DFT results

| formula | symmetry | system | functional | result |
|---|---|---|---|---|
| trigonal AlIn2Sb3 | P3m1, #156 | - | DFT (PBEsol) | a-axis lattice constant 4.521 Å; cell parameter along the c axis 11.05 Å; density 5.280 g/cm³; nearest-neighbor distance averaged over all atoms 2.735 Å; closest atom–atom distance 2.656 Å |
| tetragonal BiLa2O2 | I4/mmm, #139 | Nd incorporated on the La sublattice, 1 of 10 replaced | DFT (PBEsol) | a-axis lattice constant 4.022 Å; cell parameter along the c axis 13.99 Å; average of the 4 shortest interatomic distances from the doping site 2.304 Å; relative change in mean atomic volume -0.779 % |
| HfTiC | Cmmm | - | DFT (r2SCAN) | a-axis lattice constant 7.067 Å; lattice parameter b 7.668 Å; cell parameter along the c axis 3.251 Å; density 8.988 g/cm³; nearest-neighbor distance averaged over all atoms 2.176 Å; closest atom–atom distance 2.129 Å |
| orthorhombic ordered Ge0.5Si0.5O2 | Cmmm, #65 | Al incorporated on the Si sublattice, 1 of 4 replaced | DFT (PBEsol) | a-axis lattice constant 6.122 Å; lattice parameter b 6.136 Å; cell parameter along the c axis 2.805 Å; average of the 6 shortest interatomic distances from the doping site 1.881 Å; relative change in mean atomic volume 1.856 % |